Sn2ZrF8 (C2/m), +1.2% biaxial strain in the (001) plane by DD-RSH-CAM -> calculated band gap Eg 6.89 eV
hexagonal Zr3RhAl3Ge2 (P-62m, hexagonal) by DFT-r2SCAN -> calculated band gap Eg 0.00 eV
orthorhombic YScN2 (Pmmn, orthorhombic), +1.5% biaxial strain parallel to (001) by r2SCANh -> calculated band gap Eg 0.99 eV
monoclinic CsRbK2I4 (P2/m, monoclinic) by DFT-r2SCAN -> distance from cesium to the closest atom in its first coordination shell 3.801 Å, maximum first-shell bond length around cesium 3.806 Å
hexagonal YPd2Al3 (P6/mmm, hexagonal) by v2-sregTM -> DOS within ~0.2 eV of EF 0.426 states/eV per atom
tetragonal CGe2Si5 (I-42m, tetragonal) by GFN1-xTB (tight binding) (remark: without LO-TO splitting) -> highest phonon wavenumber at q = 0 (without LO–TO splitting) 515 cm⁻¹
trigonal lithium indium ditelluride (P-3m1, trigonal) by MACE-MPA-0 (machine-learned potential) -> volume per atom 27.3 Å^3/atom
trigonal HfMoSi2C4 (P3m1, trigonal), (0001)-plane biaxial strain: +2%, cell clamped out of plane by DFT-PBEsol (remark: doubtful: the average over energy may be far from the value at the Fermi level itself, and can even change the other way) -> DOS within ~0.2 eV of EF 0.343 states/eV per atom
tetragonal NbSiP (P4/nmm, tetragonal) by vdW-DF-C09 -> volume per atom 15.1 Å^3/atom
rhombohedral LaHI2 (R3m, rhombohedral) by SCAN (remark: doubtful: it includes the strain energy of another functional's geometry) -> enthalpy of formation -1.62 eV atom⁻¹
tetragonal InGa2PAs2 (I-4m2, tetragonal) by r2SCANh -> volume per atom 23.5 Å^3/atom
tetragonal TaNi (P4/nmm, tetragonal), -0.75% biaxial strain parallel to (001) by mBEEF -> DOS within ~0.2 eV of EF 0.529 states/eV per atom, mean Fermi speed 4.685 10⁵ m/s, energy relative to the unstrained structure 1.434 meV per atom, ⟨σ∥⟩ (tension positive) -2.264 GPa
tetragonal Zn2GeTe4 (I-42m, tetragonal), -0.75% uniaxial deformation along [100] by MACE-MPA-0+D3(BJ) (machine-learned potential) -> volume per atom 29.7 Å^3/atom
Cu2HgPbS4 (I-42m), at 2 GPa by DFT-r2SCAN -> volume per atom 21.6 Å^3/atom
orthorhombic lead disulfide (Pnnm, orthorhombic) by DFT-PBEsol -> volume per atom 27.3 Å^3/atom
Cu2Sb-type manganese aluminum germanide, -2% biaxial strain parallel to (110) by DFT-r2SCAN -> out-of-plane strain ε⊥ for the (110) orientation 0.910 %
orthorhombic Hf2RuSi2 (Immm, orthorhombic) by SevenNet-0 (machine-learned potential) -> enthalpy of formation -0.85 eV atom⁻¹
NbTi2C2N (P3m1), on the lattice of HfTi2C2N by DFT-r2SCAN -> DOS within ~0.2 eV of EF 0.326 states/eV per atom, direction-averaged ωp 4.852 eV, basal-plane Drude plasma energy ħω_p 5.325 eV, c-axis Drude plasma frequency 3.730 eV, directionally averaged resistivity–mean free path product 12.39 10⁻¹⁶ Ω m², (ρλ)_ab 10.67 10⁻¹⁶ Ω m²
cubic NiLi (Pm-3m, cubic) by BEEF-vdW -> DOS within ~0.2 eV of EF 0.786 states/eV per atom, mean Fermi speed 3.974 10⁵ m/s
Cs4BeP2 (R-3m) by DFT-HSE06 -> Debye temperature derived from elastic moduli 133.6 K
Ga5As4Sb (I-4m2) by DFT-r2SCAN -> enthalpy of formation -0.39 eV atom⁻¹
tetragonal Sr2Ag2CoO2S2 (I4/mmm, tetragonal) by DFT-r2SCAN -> S-wave velocity of the polycrystalline material 2.685 km s⁻¹, Debye temperature derived from elastic moduli 345.4 K
tetragonal Zn2As (P4/nmm, tetragonal) by DFT-r2SCAN -> ρ × λ parallel to the c axis 12.90 10⁻¹⁶ Ω m²
SrCd4 (I4/mmm), on the lattice of SrIn4 by rev-vdW-DF2 -> DOS within ~0.2 eV of EF 0.609 states/eV per atom